First-principles data

compound	symmetry	case	method	remark	result	measured
NpAl<sub>3</sub>	Pm-3m, no. 221	-	PBEsol	-	cell length a 4.205 Å	a = 4.262 Å
MoO3	Pnna	-	HSE06	-	cell length a 5.638 Å; b 7.204 Å; lattice parameter c 5.574 Å	-
double perovskite Ba<sub>2</sub>LuTaO<sub>6</sub>	-	substitutional Mo impurity at the Ta site (MoTa), 1 in 4	r2SCAN	-	cell length a 8.371 Å; average distance from the dopant site to its 6 nearest neighbors 1.979 Å; relative change in mean atomic volume -0.482 %	-
τ-MnAl	P4/mmm	Fe substituting for Mn, 1 in 16	r2SCAN	doubtful: the k-mesh, or the interpolation on it, may be too coarse	cell length a 2.703 Å; lattice parameter c 3.681 Å; average distance from the dopant site to its 12 nearest neighbors 2.658 Å; relative change in mean atomic volume 0.912 %	-
PtSnMoS6	P312	-	r²SCAN+rVV10	-	cell length a 6.254 Å; lattice parameter c 5.569 Å; D<sub>calc</sub> 5.301 g cm⁻³; mean nearest-neighbor separation 2.421 Å; avg. interlayer spacing 5.569 Å	-
Hf2Zr3Se7Te3	P1	-	r²SCAN+D3(BJ)	-	cell length a 3.835 Å; b 9.273 Å; lattice parameter c 11.96 Å	-
HCrO<sub>2</sub>	Cc, no. 9	-	r2SCAN	-	cell length a 5.882 Å; b 8.690 Å; lattice parameter c 5.690 Å	-
Ti<sub>6</sub>NbMoC<sub>4</sub>	R3m, no. 160	substitutional Hf impurity at the Ti site (HfTi) (site 1 of 2), 1 in 12	r2SCAN	-	cell length a 6.113 Å; lattice parameter c 14.87 Å; average distance from the dopant site to its 3 nearest neighbors 2.250 Å; relative change in mean atomic volume 1.632 %	-
V<sub>5</sub>S<sub>8</sub>	C2/m, no. 12	substitutional Hf impurity at the vanadium site (Hf<sub>V</sub>) (site 1 of 3), 1 in 10	r2SCAN	-	cell length a 11.49 Å; b 6.995 Å; lattice parameter c 8.112 Å; average distance from the dopant site to its 6 nearest neighbors 2.527 Å; relative change in mean atomic volume 7.434 %	-
BaCu	R-3m, no. 166	substitutional Sr impurity at the Ba site (SrBa), 1 in 14	r2SCAN	-	cell length a 4.442 Å; lattice parameter c 24.92 Å; average distance from the dopant site to its 6 nearest neighbors 3.219 Å; relative change in mean atomic volume -0.973 %	-
M-type LuTaO<sub>4</sub>	-	substitutional Ca impurity at the Ta site (CaTa), 1 in 4	r2SCAN	-	cell length a 7.189 Å; b 10.86 Å; lattice parameter c 5.217 Å; average distance from the dopant site to its 4 nearest neighbors 2.272 Å; relative change in mean atomic volume 3.180 %	-
MgV<sub>2</sub>Se<sub>4</sub>	C2/m, no. 12	-	PBEsol	-	cell length a 13.83 Å; b 3.383 Å; lattice parameter c 6.006 Å; D<sub>calc</sub> 5.662 g cm⁻³; mean nearest-neighbor separation 2.508 Å; β angle of the conventional unit cell 112.7 °	-
LaAgGa<sub>2</sub>Al	I-4m2, no. 119	-	r2SCAN	-	cell length a 4.302 Å; lattice parameter c 11.04 Å; D<sub>calc</sub> 6.717 g cm⁻³; mean nearest-neighbor separation 2.708 Å; minimum interatomic distance 2.498 Å	-
Eu<sub>2</sub>ZnCu<sub>3</sub>Ga<sub>4</sub>	Cm, no. 8	-	PBEsol	doubtful: the k-mesh, or the interpolation on it, may be too coarse	cell length a 8.394 Å; b 8.391 Å; lattice parameter c 10.86 Å; β angle of the conventional unit cell 112.6 °	-
MnGa<sub>2</sub>O<sub>4</sub>	I-4, no. 82	substitutional Pb impurity at the Ga site (PbGa) (site 2 of 2), 1 in 10	r2SCAN	-	cell length a 4.642 Å; lattice parameter c 8.906 Å; average distance from the dopant site to its 4 nearest neighbors 2.283 Å; relative change in mean atomic volume 1.624 %	-
ordered CdSe<sub>0.2</sub>Te<sub>0.8</sub>	I-4m2, no. 119	-	r2SCAN	-	cell length a 4.584 Å; lattice parameter c 32.26 Å	-
Sr<sub>2</sub>Pt<sub>4</sub>CuAl<sub>3</sub>	P-4m2, no. 115	substitutional Ga impurity at the Al site (GaAl) (4-fold site), 1 in 12	r2SCAN	-	cell length a 4.347 Å; lattice parameter c 10.23 Å; average distance from the dopant site to its 4 nearest neighbors 2.583 Å; relative change in mean atomic volume -0.011 %	-
ordered Cd<sub>0.2</sub>Hg<sub>0.8</sub>Se<sub>0.4</sub>Te<sub>0.6</sub>	I-4m2, no. 119	-	r2SCAN	-	cell length a 4.554 Å; lattice parameter c 31.84 Å; D<sub>calc</sub> 7.320 g cm⁻³; mean nearest-neighbor separation 2.756 Å; minimum interatomic distance 2.711 Å	-
ordered Mg<sub>0.125</sub>Cd<sub>0.875</sub>S	P3m1, no. 156	substitutional Hg impurity at the Cd site (HgCd) (site 2 of 3), 1 in 14	r2SCAN	-	cell length a 8.298 Å; lattice parameter c 6.743 Å; average distance from the dopant site to its 4 nearest neighbors 2.568 Å; relative change in mean atomic volume 0.180 %	-
barium lanthanum ruthenium oxide Ba2LaRuO6	No. 148	yttrium replacing lanthanum, site fraction 1/4	r2SCAN	not the ground state	cell length a 6.037 Å; lattice parameter c 14.64 Å; average distance from the dopant site to its 6 nearest neighbors 2.263 Å; relative change in mean atomic volume -1.792 %	-
trigonal SbI<sub>3</sub>	-	-	r²SCAN+D3(BJ)	-	cell length a 7.446 Å; lattice parameter c 20.82 Å	a = 7.48 Å (BiI3 type)
IrIn<sub>6</sub>Se<sub>2</sub>S	P1, no. 1	substitutional Sn impurity at the In site (SnIn) (site 6 of 6), 16.7% Sn	PBEsol	-	cell length a 6.863 Å; b 6.696 Å; lattice parameter c 7.540 Å; average distance from the dopant site to its 4 nearest neighbors 2.648 Å; relative change in mean atomic volume 2.639 %	-
Na<sub>2</sub>AuCoO<sub>4</sub>	Amm2, no. 38	substitutional F impurity at the O site (FO) (5-fold site), 1 in 16	HSE06	not the ground state	cell length a 5.673 Å; b 3.662 Å; lattice parameter c 11.13 Å; relative change in mean atomic volume 0.701 %	-
Pb<sub>3</sub>Sn<sub>2</sub>SeTe<sub>4</sub>	Imm2, no. 44	-	r2SCAN	-	cell length a 4.515 Å; b 6.403 Å; lattice parameter c 22.89 Å; D<sub>calc</sub> 7.268 g cm⁻³; mean nearest-neighbor separation 3.083 Å; minimum interatomic distance 2.996 Å	-
ordered In<sub>0.625</sub>Ga<sub>0.375</sub>P<sub>0.5</sub>As<sub>0.5</sub>	R3m, no. 160	substitutional Si impurity at the P site (SiP) (site 3 of 4), 1 in 12	r2SCAN	-	cell length a 4.129 Å; lattice parameter c 81.48 Å; average distance from the dopant site to its 4 nearest neighbors 2.498 Å; relative change in mean atomic volume 0.337 %	-
SrCa<sub>11</sub>	P4/mmm, no. 123	-	r2SCAN	-	cell length a 5.631 Å; lattice parameter c 16.78 Å	-
Zr5In3	-	(110) film, about 8 Å thick ({101} on the underlying tetragonal axes)	PBEsol	-	cell length a 5.246 Å; b 12.91 Å; mean nearest-neighbor separation 3.010 Å; thickness between the outermost atoms 5.351 Å	-
rutile TiO<sub>2</sub>	P4<sub>2</sub>/mnm, no. 136	substitutional Rh impurity at the Ti site (RhTi), 1 in 16	r2SCAN	-	cell length a 4.596 Å; lattice parameter c 2.959 Å; average distance from the dopant site to its 6 nearest neighbors 1.985 Å; relative change in mean atomic volume 0.143 %	-
SrCoNi<sub>2</sub>	R-3m, no. 166	-	PBEsol	-	cell length a 4.007 Å; lattice parameter c 15.39 Å; D<sub>calc</sub> 6.142 g cm⁻³; mean nearest-neighbor separation 2.468 Å; minimum interatomic distance 2.334 Å	-
KBO<sub>2</sub>	R-3c, no. 167	substitutional Si impurity at the B site (SiB), 1 in 12	HSE06	-	cell length a 12.85 Å; lattice parameter c 7.427 Å; average distance from the dopant site to its 3 nearest neighbors 1.615 Å; relative change in mean atomic volume 0.629 %	-
orthorhombic ZnGeN<sub>2</sub>	-	substitutional vanadium impurity at the Ge site, 1 in 8	r2SCAN	-	cell length a 5.470 Å; b 6.415 Å; lattice parameter c 5.191 Å; average distance from the dopant site to its 4 nearest neighbors 1.882 Å; relative change in mean atomic volume 0.339 %	-
Zn<sub>6</sub>Se<sub>5</sub>Te	Cm, no. 8	-	r2SCAN	-	cell length a 15.06 Å; b 4.057 Å; lattice parameter c 9.670 Å	-